1. reaction SiH3CH3* → CH3* + SiH3* on Si-terminated PtSi(011) (axes b < a < c) precovered with 17.7 Pt per nm², simulation cell of 1.58 nm² in the surface plane: harmonic transition-state theory on RPBE//rev-vdW-DF2 (remark: an adsorbed state may be short-lived; it may split as it lands; only an estimate, as no saddle converged; the reactant is unbound in this method, so this means little) log10 of the forward rate constant in s⁻¹ at 200 °C 1.4, log10 of the forward rate constant in s⁻¹ at 300 °C 3.1, log10 of the forward rate constant in s⁻¹ at 400 °C 4.3
2. the reaction SiH3OCH3* → CH3O* + SiH3* on Si-terminated ZrSi2(021) (axes c < a < b): harmonic transition-state theory on r2SCAN+rVV10//rev-vdW-DF2 (remark: the same calculation in rev-vdW-DF2 missed its lab check on barriers) log10 of the forward rate constant in s⁻¹ at 200 °C 11.1, log10 of the forward rate constant in s⁻¹ at 300 °C 11.5, log10 of the forward rate constant in s⁻¹ at 400 °C 11.8, log10 of the reverse reaction rate per site in s⁻¹ at unit coverages and 300 °C -0.7, log10 γ at 300 °C, γ = reaction probability per gas-surface collision 0.0